Computed values

zircon-type hafnium(IV) silicate, titanium–vacancy complex (TiHf–VO), charge +1, spin 1/2, about Cs symmetry, nucleus: O with 1 Si at 1.62 Å, 1 Hf at 2.09 Å and 1 Ti at 2.16 Å, 2.16 Å from the atom with the most spin, mean of 2 alike
functional: r²SCAN on HSE06 geometries
remark: in a test radical the isotropic part was over 25% off the all-electron value
¹⁷O isotropic hyperfine coupling constant: 0.09 MHz
uniaxial hyperfine constant b of the oxygen-17 nucleus (A∥ = a + 2b): -1.67 MHz

step in which adsorbed Ir(CH2CHCH2)(CO)3 and adsorbed O react to give adsorbed Ir(CH2CHCH2)(CO)2 and adsorbed CO2 on Ir(211)
functional: harmonic transition-state theory on optB88-vdW//rev-vdW-DF2
remark: the same calculation in rev-vdW-DF2 missed its lab check on barriers
log₁₀(k_1/s⁻¹), forward step, per site with θ = 1 for each adsorbed reactant, T = 200 °C: 3.4
log₁₀(k_1/s⁻¹), forward step, per site with θ = 1 for each adsorbed reactant, T = 300 °C: 4.9
log₁₀(k_1/s⁻¹), forward step, per site with θ = 1 for each adsorbed reactant, T = 400 °C: 6.0
log10 k_b (s⁻¹ per site, unit coverages) at 300 °C: -5.9

rocksalt-structured AlN with 8.33% of its cation sites taken by B and 8.33% by Gd, cell and ions relaxed to zero stress, single Al40B4Gd4N48 SQS cell
functional: r2SCAN
remark: not checked against measurements
lattice parameter a: 4.179 Å

the reaction NiH(tmeda)Cl* + H* → Ni(tmeda)Cl* + H2* on Al-terminated NiAl(100), tmeda: tetramethylethylenediamine
functional: rev-vdW-DF2
remark: this method missed its lab check; the saddle has no imaginary mode on a rigid slab
ΔE‡ from the separately adsorbed reactants: 1.63 eV

Bi substituting for Ti in amorphous TiB2, site-averaged
functional: r2SCAN
remark: not checked against measurements; a learned potential made the glass; some hops differ from the host atom's; only 2 sites gave a value; sites were chosen for an easy hop of the host's atom
vacancy-mechanism activation energy referenced to Ti self-diffusion, ΔE_m − E_b with E_b positive for attraction: -0.89 eV

isolated Ir adatom at the A step of stepped Re(0001) (square microfacet)
functional: RPBE
ΔE(terrace → step foot): -1.095 eV

a-In–Ga–Zn–O with cation ratio In:Ga:Zn = 5:1:6, In atom (bonded to 6 O; 3.63 Å from the defect) at an O vacancy (charge +2; the missing O was bonded to 1 In and 2 Zn; nearest metals In at 2.2 Å, Zn at 2.7 Å, Zn at 2.8 Å, Zn at 2.8 Å and Zn at 3.0 Å)
functional: LAK on r²SCAN geometries
remark: such values missed their lab check, which had only other elements; a learned potential made the glass; includes a lasting rearrangement of the glass
indium-115 quadrupolar coupling C_Q: 125 MHz

CrF3(01-12) at its fivefold site, reaction Cr* + 3 F* → Cr vacancy + CrF3(g) at a top Cr atom (originally bonded to 5 F), 1.27 nm^2 surface supercell
functional: HSE06-D3(BJ)//r²SCAN+rVV10
remark: not checked against measurements; includes a rearrangement of the surface
E_des(etch product): 5.77 eV